Computed values

Tersoff (force field) run on zinc-blende GaAs (F-43m), (110) surface, 14.2 Å film finished: surface energy = 0.92 J/m2 [measured: surface energy = 0.73 J/m² (single crystal, (110) face, indentation bend fracture)]
PET-MAD-S 1.6 (machine-learned potential) run on TaReSi4 (C2/m), (100) surface, 4.0 Å film finished: surface energy = 1.80 J/m2
DFT-LDA run on cubic K2PtBr6(111) surface (Fm-3m), film 5.8 angstroms in thickness finished: surface energy = 0.12 J/m2
r²SCAN run on orthorhombic Ag3Sn(100) surface, film 4.8 angstroms in thickness finished: surface energy = 0.70 J/m2
DFT-LDA run on B20 CoSi(001) surface (P2_13), film 4.4 angstroms in thickness (remark: doubtful: it includes the strain energy of another functional's geometry) finished: surface energy = 2.30 J/m2
GGA-PBEsol run on TaN (P-62m), (10-10) surface, 7.5 Å film finished: surface energy = 2.99 J/m2
rSCAN run on aluminum oxide Al2O3 (R-3), (11-20) facet, film 9.6 angstroms in thickness (remark: doubtful: it includes the strain energy of another functional's geometry) finished: surface energy = 1.99 J/m2 [measured: Al2O3 (phase not stated): mean surface energy = 0.905 J/m² (face)]
GGA-PBE run on BaCaSi4 (C2221), (110) surface, 19.5 Å film (remark: doubtful: it includes the strain energy of another functional's geometry) finished: surface energy = 0.68 J/m2
MACE-MPA-0+D3(BJ) (machine-learned potential) run on gallium indium oxide GaInO3 (R-3), (0001) facet, film 14.1 angstroms in thickness finished: surface energy = 1.55 J/m2
GGA-PBEsol run on gallium aluminum phosphide Ga2AlP3 (P3m1), (11-20) facet, film 7.7 angstroms in thickness finished: surface energy = 0.91 J/m2
PET-MAD-S 1.6 (machine-learned potential) run on NbVP2 (Imm2), (010) surface, 8.2 Å film finished: surface energy = 2.82 J/m2
GGA-PBE run on hafnium titanium nitride Hf2TiN3 (P-3m1), (10-10) facet, film 5.5 angstroms in thickness finished: surface energy = 2.54 J/m2
GGA-PBE run on ordered Sc0.6Al0.4N(010) surface (Immm), film 6.6 angstroms in thickness finished: surface energy = 1.03 J/m2
MACE-MPA-0 (machine-learned potential) run on vacancy-ordered double perovskite Rb2SnBr6(111) surface (Fm-3m), film 18.4 angstroms in thickness finished: surface energy = 0.04 J/m2
GGA-PBE run on MgPbSeTe (R3m), (11-20) surface, 8.5 Å film finished: surface energy = 0.24 J/m2
GGA-PBEsol run on rock-salt AlAs (Fm-3m), (001) surface, 7.9 Å film finished: surface energy = 0.62 J/m2
MACE-MPA-0 (machine-learned potential) run on niobium boride Nb3B2 (P4/mbm), (100) facet, film 9.3 angstroms in thickness finished: surface energy = 2.65 J/m2
GGA-PBE run on AgAsO2(001) surface (C2), film 6.3 angstroms in thickness (remark: doubtful: it includes the strain energy of another functional's geometry) finished: surface energy = 0.34 J/m2
GGA-PBEsol run on gallium aluminum oxide GaAlO3 (R-3), (0001) facet, film 4.5 angstroms in thickness (remark: doubtful: it includes the strain energy of another functional's geometry) finished: surface energy = 1.47 J/m2
MACE-MPA-0 (machine-learned potential) run on ScAuGe (P63mc), (10-10) surface, 11.2 Å film finished: surface energy = 1.26 J/m2
DFT-LDA run on platinum palladium telluride PtPdTe4 (C2/m), (010) facet, film 8.1 angstroms in thickness (remark: doubtful: it includes the strain energy of another functional's geometry) finished: surface energy = 0.98 J/m2
PET-OMat-S (machine-learned potential) run on PtNiAl2 intermetallic (Pmn2_1), (100) facet, film 8.3 angstroms in thickness finished: surface energy = 1.57 J/m2
WC run on TiWO5 (Pmn21), (100) surface, 9.4 Å film (remark: doubtful: it includes the strain energy of another functional's geometry) finished: surface energy = 0.81 J/m2
r²SCAN+D3(BJ) run on rhenium germanide ReGe2 (C2/m), (100) facet, film 4.0 angstroms in thickness (remark: doubtful: it includes the strain energy of another functional's geometry) finished: surface energy = 1.99 J/m2